Relaxed structures from a DFT study of Te on Si's site at the perfect 60° dislocation in Si (Fd-3m)

They can include metastable forms and reference structures, such as a clean host or a free molecule. Learned potentials proposed many of the starting structures, and made any amorphous part.

The defect in the dipole's cell (Si575Te, charge +2), relaxed in r2SCAN:
576
Lattice="18.2425 -18.9558 -1.0481 21.6862 18.9558 0.6063 0 0 15.3992" pbc="T T T"
Si 23.808 -0.419 -0.166
Si 17.625 -2.763 -0.06
Si 25.95 0.422 -0.146
Si 19.824 -16.2 0.004
Si 22.11 -15.402 0.019
Si 15.475 -3.599 0.006
Si 22.096 -3.568 -0.028
Si 24.306 -2.753 -0.003
Si 15.488 -15.43 0.057
Si 15.639 -13.08 0.129
Si 22.274 -13.033 0.068
Si 24.548 -12.271 0.111
Si 17.845 -12.25 0.083
Si 17.889 -9.891 0.103
Si 24.593 -9.877 0.109
Si 20.1 -9.088 0.08
Si 13.499 -6.834 0.142
Si 20.045 -6.725 0.051
Si 26.841 -6.652 0.127
Si 15.641 -5.952 0.085
Si 22.257 -5.932 0.051
Si 11.299 -3.18 0.14
Si 13.541 -9.152 0.17
Si 26.85 -9.079 0.169
Si 29.096 -5.767 0.194
Si 29.097 -3.309 0.161
Si 11.34 -9.881 0.337
Si 10.893 -0.932 0.329
Si 31.549 -2.635 0.357
Si 9.128 -6.142 0.477
Si 38.8 -0.427 0.509
Si 32.262 -0.33 0.477
Si 34.531 0.397 0.524
Si 6.913 -6.781 0.596
Si 9.144 -3.856 0.584
Si 34.956 2.732 0.725
Si 4.991 -2.744 0.751
Si 30.798 3.843 0.89
Si 33.03 6.767 0.875
Si 5.437 -0.409 0.966
Si 7.711 0.311 1.036
Si 1.149 0.413 0.969
Si 30.813 6.13 1.004
Si 8.401 2.62 1.132
Si 28.597 9.867 1.131
Si 29.069 0.824 1.318
Si 28.67 3.103 1.342
Si 10.842 3.289 1.342
Si 10.84 5.742 1.296
Si 26.434 6.805 1.32
Si 13.086 9.059 1.316
Si 26.401 9.131 1.292
Si 24.3 13.072 1.344
Si 17.672 5.911 1.432
Si 24.286 5.936 1.389
Si 13.092 6.633 1.361
Si 19.882 6.71 1.43
Si 19.833 9.073 1.398
Si 15.342 9.86 1.374
Si 22.043 9.88 1.373
Si 22.095 12.239 1.392
Si 15.391 12.255 1.372
Si 17.665 13.019 1.411
Si 24.458 15.423 1.415
Si 15.619 2.723 1.496
Si 22.287 2.738 1.545
Si 17.827 3.546 1.515
Si 24.431 3.584 1.492
Si 17.836 15.386 1.461
Si 20.12 16.187 1.472
Si 13.974 -0.458 1.674
Si 20.528 -0.42 1.732
Si 16.113 0.387 1.665
Si 22.704 0.399 1.748
Si 27.145 -0.328 1.821
Si 18.76 -15.399 1.94
Si 18.751 -3.572 1.882
Si 14.376 -2.808 1.926
Si 20.935 -2.766 1.875
Si 16.524 -16.239 1.963
Si 18.929 -13.039 1.998
Si 21.168 -12.239 1.994
Si 21.217 -9.872 2.005
Si 16.797 -9.097 2.034
Si 23.455 -9.086 2.023
Si 16.736 -6.745 2.011
Si 23.414 -6.707 1.988
Si 18.921 -5.931 1.968
Si 25.649 -5.896 2.029
Si 12.364 -3.907 2.045
Si 25.533 -3.514 1.954
Si 27.776 -2.634 2.024
Si 14.583 -12.26 2.063
Si 14.613 -9.924 2.092
Si 27.973 -9.924 2.113
Si 30.23 -6.623 2.143
Si 12.437 -6.189 2.119
Si 32.52 -5.884 2.246
Si 10.239 -9.161 2.299
Si 32.648 -3.497 2.289
Si 34.995 -2.766 2.349
Si 31.227 0.699 2.321
Si 10.231 -6.86 2.362
Si 35.517 -0.437 2.446
Si 5.865 -5.961 2.544
Si 8.126 -2.95 2.544
Si 37.782 0.379 2.455
Si 5.939 -3.634 2.643
Si 33.971 3.619 2.667
Si 10.847 -0.898 2.774
Si 31.769 2.94 2.756
Si 34.064 5.947 2.771
Si 2.192 -0.396 2.894
Si 4.48 0.407 2.934
Si 8.569 -0.669 2.957
Si 4.954 2.743 2.991
Si 29.714 6.835 2.971
Si 29.699 9.138 3.028
Si 7.3 3.465 3.058
Si 7.419 5.856 3.092
Si 27.555 6.039 3.221
Si 9.708 6.596 3.198
Si 11.962 9.898 3.223
Si 25.307 9.932 3.21
Si 25.346 12.261 3.249
Si 12.148 2.623 3.322
Si 14.283 5.876 3.306
Si 16.517 6.691 3.344
Si 23.184 6.73 3.315
Si 16.48 9.071 3.308
Si 23.134 9.084 3.288
Si 18.717 9.859 3.323
Si 18.773 12.227 3.333
Si 21.012 13.03 3.327
Si 25.548 2.787 3.421
Si 14.395 3.493 3.385
Si 27.637 3.708 3.354
Si 21.001 5.916 3.36
Si 21.192 15.39 3.386
Si 23.433 16.224 3.366
Si 12.69 0.305 3.503
Si 18.983 2.744 3.464
Si 21.164 3.558 3.451
Si 17.217 -0.426 3.633
Si 19.38 0.399 3.629
Si 23.901 -0.403 3.7
Si 26.06 0.48 3.728
Si 22.102 -3.561 3.82
Si 17.633 -2.768 3.798
Si 24.317 -2.749 3.848
Si 19.824 -16.197 3.855
Si 15.476 -15.431 3.897
Si 22.106 -15.395 3.868
Si 22.271 -13.03 3.918
Si 17.845 -12.251 3.932
Si 20.101 -9.087 3.928
Si 20.047 -6.722 3.897
Si 15.641 -5.956 3.94
Si 22.26 -5.927 3.9
Si 15.487 -3.602 3.852
Si 11.223 -2.998 3.854
Si 15.636 -13.077 3.968
Si 24.545 -12.268 3.958
Si 17.889 -9.891 3.952
Si 24.591 -9.876 3.957
Si 13.547 -9.18 4.049
Si 26.847 -9.08 4.018
Si 13.513 -6.87 4.046
Si 26.837 -6.656 3.976
Si 29.089 -5.771 4.039
Si 29.082 -3.322 3.998
Si 11.341 -9.9 4.191
Si 31.511 -2.652 4.198
Si 32.099 -0.326 4.245
Si 9.138 -6.093 4.314
Si 34.43 0.405 4.337
Si 6.924 -6.749 4.438
Si 9.137 -3.795 4.409
Si 38.814 -0.433 4.367
Si 5.016 -2.746 4.616
Si 34.937 2.732 4.557
Si 33.021 6.748 4.729
Si 1.139 0.418 4.816
Si 30.803 3.791 4.752
Si 5.537 -0.421 4.855
Si 30.807 6.089 4.851
Si 7.881 0.29 4.973
Si 8.434 2.626 4.992
Si 28.599 9.899 4.973
Si 26.419 6.86 5.104
Si 26.396 9.172 5.111
Si 10.857 3.297 5.2
Si 10.847 5.747 5.151
Si 24.292 5.944 5.234
Si 13.096 6.635 5.212
Si 13.088 9.06 5.168
Si 19.833 9.073 5.248
Si 15.343 9.858 5.225
Si 22.044 9.881 5.22
Si 22.097 12.241 5.242
Si 15.394 12.25 5.225
Si 24.306 13.069 5.196
Si 15.608 2.724 5.344
Si 28.725 2.966 5.294
Si 24.437 3.59 5.327
Si 17.669 5.908 5.283
Si 19.88 6.708 5.28
Si 17.667 13.013 5.262
Si 17.841 15.377 5.314
Si 24.474 15.422 5.274
Si 20.121 16.183 5.322
Si 22.292 2.749 5.385
Si 17.822 3.541 5.367
Si 13.843 -0.502 5.498
Si 16.009 0.377 5.501
Si 20.54 -0.419 5.566
Si 22.7 0.407 5.565
Si 18.757 -3.573 5.736
Si 20.94 -2.764 5.724
Si 27.241 -0.331 5.703
Si 16.515 -16.235 5.806
Si 18.756 -15.402 5.791
Si 18.927 -13.042 5.849
Si 21.167 -12.241 5.846
Si 23.413 -6.709 5.839
Si 18.93 -5.931 5.819
Si 12.293 -3.735 5.808
Si 25.535 -3.515 5.805
Si 14.38 -2.81 5.764
Si 14.601 -12.272 5.917
Si 21.216 -9.874 5.856
Si 16.804 -9.094 5.884
Si 23.455 -9.088 5.874
Si 16.746 -6.74 5.861
Si 12.39 -6.06 5.935
Si 25.648 -5.897 5.88
Si 27.783 -2.649 5.872
Si 14.633 -9.947 5.95
Si 27.974 -9.92 5.963
Si 30.23 -6.619 5.991
Si 10.244 -9.137 6.137
Si 32.519 -5.879 6.093
Si 32.645 -3.49 6.128
Si 10.223 -6.835 6.201
Si 34.991 -2.762 6.19
Si 31.377 0.652 6.236
Si 35.479 -0.428 6.255
Si 37.762 0.383 6.288
Si 5.882 -5.951 6.399
Si 8.188 -2.948 6.417
Si 29.095 0.875 6.399
Si 5.984 -3.622 6.508
Si 34.013 3.628 6.525
Si 31.829 2.936 6.604
Si 34.081 5.954 6.62
Si 2.173 -0.395 6.727
Si 4.441 0.417 6.745
Si 4.952 2.748 6.833
Si 29.709 6.865 6.794
Si 8.772 -0.724 6.914
Si 7.3 3.479 6.899
Si 7.418 5.865 6.938
Si 29.703 9.163 6.864
Si 27.506 6.187 7.028
Si 9.707 6.603 7.047
Si 27.553 3.904 7.067
Si 23.137 9.092 7.138
Si 11.962 9.903 7.073
Si 25.315 9.93 7.058
Si 25.36 12.263 7.102
Si 12.151 2.593 7.181
Si 25.554 2.789 7.247
Si 14.391 3.484 7.239
Si 14.28 5.869 7.159
Si 21.006 5.917 7.209
Si 16.514 6.687 7.195
Si 23.187 6.74 7.158
Si 16.478 9.067 7.159
Si 18.716 9.856 7.173
Si 18.771 12.223 7.185
Si 21.009 13.026 7.177
Si 21.185 15.385 7.236
Si 23.421 16.223 7.21
Si 18.989 2.746 7.313
Si 21.171 3.558 7.295
Si 12.754 0.28 7.426
Si 17.218 -0.419 7.451
Si 23.816 -0.407 7.527
Si 19.394 0.4 7.462
Si 25.953 0.441 7.523
Si 17.627 -2.761 7.641
Si 19.825 -16.202 7.705
Si 22.11 -15.402 7.719
Si 15.477 -3.595 7.707
Si 22.102 -3.563 7.67
Si 24.311 -2.743 7.693
Si 15.492 -15.432 7.758
Si 15.641 -13.081 7.827
Si 22.274 -13.034 7.769
Si 24.548 -12.272 7.811
Si 17.846 -12.249 7.784
Si 17.891 -9.89 7.803
Si 24.593 -9.877 7.809
Si 20.102 -9.086 7.78
Si 13.502 -6.827 7.841
Si 20.047 -6.723 7.75
Si 26.841 -6.652 7.825
Si 15.644 -5.947 7.785
Si 22.259 -5.928 7.751
Si 29.096 -3.31 7.848
Si 11.301 -3.176 7.84
Si 13.547 -9.144 7.868
Si 26.849 -9.078 7.869
Si 29.095 -5.764 7.891
Si 11.347 -9.869 8.032
Si 10.893 -0.929 8.03
Si 31.539 -2.643 8.052
Si 32.239 -0.338 8.146
Si 9.131 -6.136 8.176
Si 38.802 -0.429 8.213
Si 34.512 0.393 8.216
Si 6.915 -6.771 8.296
Si 9.145 -3.851 8.284
Si 34.962 2.727 8.413
Si 4.992 -2.745 8.452
Si 30.815 3.869 8.547
Si 33.037 6.783 8.565
Si 5.437 -0.41 8.666
Si 7.711 0.31 8.736
Si 1.15 0.411 8.672
Si 30.821 6.15 8.673
Si 8.4 2.62 8.832
Si 28.597 9.88 8.825
Si 29.045 0.908 8.851
Si 28.666 3.166 8.939
Si 10.842 3.289 9.042
Si 10.84 5.742 8.996
Si 26.404 6.87 8.969
Si 13.086 9.059 9.017
Si 26.389 9.18 8.982
Si 24.301 13.069 9.042
Si 17.672 5.912 9.132
Si 24.281 5.95 9.084
Si 13.092 6.633 9.061
Si 19.882 6.71 9.127
Si 19.834 9.073 9.098
Si 15.342 9.859 9.075
Si 22.043 9.882 9.069
Si 22.095 12.24 9.091
Si 15.392 12.253 9.074
Si 17.665 13.017 9.112
Si 24.459 15.42 9.114
Si 15.619 2.725 9.196
Si 22.294 2.746 9.237
Si 17.826 3.547 9.215
Si 24.44 3.596 9.152
Si 17.835 15.384 9.162
Si 20.12 16.185 9.173
Si 13.975 -0.456 9.376
Si 20.539 -0.413 9.435
Si 16.113 0.389 9.366
Si 22.718 0.408 9.443
Si 27.188 -0.299 9.464
Si 18.761 -15.399 9.642
Si 18.755 -3.568 9.582
Si 25.543 -3.5 9.648
Si 14.378 -2.806 9.626
Si 20.94 -2.76 9.573
Si 16.525 -16.24 9.663
Si 18.93 -13.039 9.698
Si 21.169 -12.238 9.694
Si 21.219 -9.87 9.705
Si 16.799 -9.095 9.733
Si 23.457 -9.081 9.723
Si 16.738 -6.742 9.71
Si 23.419 -6.701 9.687
Si 18.923 -5.927 9.667
Si 25.654 -5.886 9.726
Si 12.366 -3.903 9.745
Si 27.785 -2.614 9.71
Si 14.585 -12.257 9.76
Si 14.614 -9.921 9.789
Si 27.973 -9.924 9.812
Si 30.229 -6.622 9.84
Si 12.44 -6.185 9.819
Si 32.518 -5.885 9.947
Si 10.246 -9.149 9.995
Si 32.641 -3.498 9.984
Si 34.989 -2.766 10.047
Si 31.168 0.699 9.959
Si 10.234 -6.85 10.062
Si 35.505 -0.437 10.137
Si 5.864 -5.96 10.246
Si 8.126 -2.95 10.244
Si 37.774 0.379 10.154
Si 5.939 -3.634 10.345
Si 31.785 2.922 10.384
Si 33.985 3.623 10.355
Si 10.846 -0.898 10.475
Si 34.064 5.951 10.459
Si 2.194 -0.399 10.596
Si 4.481 0.406 10.635
Si 29.728 6.86 10.641
Si 8.569 -0.668 10.657
Si 4.955 2.742 10.692
Si 29.705 9.16 10.724
Si 7.3 3.464 10.759
Si 27.498 3.915 10.777
Si 7.42 5.855 10.792
Si 27.529 6.195 10.895
Si 9.708 6.597 10.898
Si 11.961 9.9 10.923
Si 25.302 9.941 10.918
Si 12.148 2.623 11.022
Si 14.283 5.876 11.007
Si 16.517 6.691 11.045
Si 23.177 6.736 11.009
Si 16.48 9.07 11.009
Si 23.131 9.09 10.988
Si 18.718 9.859 11.023
Si 18.774 12.226 11.034
Si 25.344 12.267 10.955
Si 21.013 13.028 11.028
Si 25.53 2.799 11.102
Si 14.394 3.493 11.085
Si 21.167 3.559 11.144
Si 20.998 5.917 11.06
Si 21.192 15.388 11.087
Si 23.435 16.22 11.068
Si 12.689 0.305 11.203
Si 18.986 2.745 11.162
Si 17.219 -0.426 11.333
Si 19.383 0.399 11.328
Si 23.937 -0.381 11.398
Si 26.119 0.498 11.397
Si 22.11 -3.55 11.519
Si 17.633 -2.769 11.497
Si 24.329 -2.735 11.543
Si 19.824 -16.198 11.555
Si 15.474 -15.432 11.595
Si 22.106 -15.395 11.568
Si 22.272 -13.029 11.617
Si 17.843 -12.25 11.631
Si 20.103 -9.083 11.628
Si 20.051 -6.717 11.596
Si 15.64 -5.959 11.64
Si 22.265 -5.919 11.598
Si 15.486 -3.604 11.551
Si 11.222 -2.998 11.555
Si 15.633 -13.077 11.666
Si 24.546 -12.268 11.657
Si 17.89 -9.889 11.651
Si 24.592 -9.875 11.656
Si 13.544 -9.186 11.748
Si 26.848 -9.079 11.717
Si 13.511 -6.874 11.746
Si 26.837 -6.654 11.673
Si 29.088 -5.767 11.737
Si 29.079 -3.314 11.691
Si 11.334 -9.903 11.889
Si 31.504 -2.647 11.893
Si 32.06 -0.311 11.903
Si 9.138 -6.094 12.015
Si 34.41 0.406 12.025
Si 6.924 -6.75 12.141
Si 9.136 -3.795 12.11
Si 38.81 -0.434 12.064
Si 5.016 -2.746 12.318
Si 34.931 2.729 12.251
Si 30.939 3.817 12.407
Si 33.021 6.739 12.422
Si 1.137 0.418 12.514
Si 30.788 6.112 12.543
Si 5.538 -0.422 12.556
Si 7.882 0.29 12.674
Si 8.434 2.626 12.692
Si 28.599 9.897 12.676
Si 26.398 6.874 12.826
Si 26.391 9.186 12.825
Te 28.637 2.842 12.891
Si 10.857 3.297 12.9
Si 10.847 5.747 12.851
Si 24.276 5.953 12.933
Si 13.096 6.635 12.912
Si 13.088 9.06 12.867
Si 19.833 9.072 12.95
Si 15.343 9.859 12.926
Si 22.043 9.88 12.923
Si 22.097 12.24 12.944
Si 15.393 12.251 12.925
Si 24.306 13.066 12.905
Si 15.608 2.723 13.043
Si 24.431 3.601 13.019
Si 17.668 5.907 12.984
Si 19.88 6.708 12.982
Si 17.667 13.013 12.962
Si 17.838 15.378 13.011
Si 24.474 15.42 12.978
Si 20.12 16.183 13.021
Si 22.29 2.748 13.082
Si 17.822 3.54 13.066
Si 13.841 -0.505 13.197
Si 16.008 0.375 13.199
Si 20.548 -0.417 13.262
Si 22.714 0.408 13.261
Si 18.758 -3.573 13.435
Si 20.941 -2.764 13.423
Si 27.229 -0.349 13.426
Si 16.511 -16.235 13.505
Si 18.753 -15.401 13.489
Si 18.926 -13.041 13.547
Si 21.166 -12.241 13.545
Si 23.412 -6.708 13.538
Si 18.929 -5.932 13.518
Si 12.291 -3.74 13.508
Si 25.528 -3.519 13.505
Si 14.378 -2.813 13.463
Si 14.595 -12.277 13.616
Si 21.216 -9.873 13.555
Si 16.801 -9.097 13.584
Si 23.455 -9.088 13.573
Si 16.745 -6.742 13.561
Si 12.387 -6.066 13.635
Si 25.648 -5.901 13.579
Si 27.78 -2.665 13.579
Si 14.628 -9.951 13.651
Si 27.974 -9.919 13.662
Si 30.229 -6.615 13.689
Si 10.24 -9.148 13.839
Si 32.517 -5.873 13.791
Si 32.644 -3.481 13.825
Si 10.22 -6.843 13.901
Si 34.99 -2.76 13.888
Si 35.468 -0.424 13.947
Si 31.414 0.646 13.939
Si 37.756 0.384 13.983
Si 5.881 -5.954 14.102
Si 8.187 -2.949 14.118
Si 5.983 -3.624 14.209
Si 34.008 3.619 14.223
Si 31.811 2.939 14.337
Si 34.07 5.949 14.323
Si 2.172 -0.394 14.425
Si 4.441 0.418 14.444
Si 29.172 0.553 14.369
Si 4.953 2.748 14.533
Si 29.717 6.845 14.515
Si 8.771 -0.725 14.615
Si 7.3 3.48 14.599
Si 7.418 5.866 14.637
Si 29.699 9.151 14.566
Si 27.511 6.173 14.729
Si 9.708 6.603 14.746
Si 23.137 9.089 14.841
Si 11.961 9.904 14.773
Si 25.319 9.919 14.782
Si 25.362 12.256 14.811
Si 12.151 2.592 14.881
Si 14.391 3.483 14.938
Si 14.28 5.868 14.858
Si 21.005 5.915 14.911
Si 16.513 6.686 14.895
Si 23.187 6.736 14.868
Si 16.478 9.066 14.858
Si 18.715 9.856 14.874
Si 18.77 12.223 14.884
Si 21.008 13.026 14.877
Si 21.184 15.385 14.935
Si 23.42 16.225 14.91
Si 18.99 2.744 15.011
Si 25.487 2.754 14.959
Si 21.173 3.555 14.999
Si 27.464 3.893 14.959
Si 17.217 -0.422 15.147
Si 12.753 0.278 15.125
Si 19.393 0.398 15.157
